Simulation summary

Calculations on ReLa2O5 (I4/m, #87) with hybrid DFT (HSE06) yield a calculated minimum vertical gap between the valence and conduction bands of 2.14 eV and a calculated SOC-corrected band gap of 1.98 eV.
With hybrid DFT (HSE06), we obtain for Sr7MnRh8Te8O48 (C2) a calculated band gap of 1.80 eV.
With r²SCAN, against HSE06's band edges, we obtain for Mn on Ga's site in GaAl7O12 (R-3) a donor depth below Ec of 4.18 eV, an acceptor charge transition level referenced to the VBM of 4.18 eV and a trap depth of the deepest defect level, relative to the nearest band edge of 3.22 eV.
Calculations on Nb7B6C3 (Cmmm, #65) with DFT (r2SCAN) yield a theoretical density of 7.39 g/cm^3, a decomposition energy ΔEd (compound minus competing phases) of 0 meV atom⁻¹, a cohesive energy Ec of 7.33 eV per atom and a D(EF) of 0.18 per eV per atom.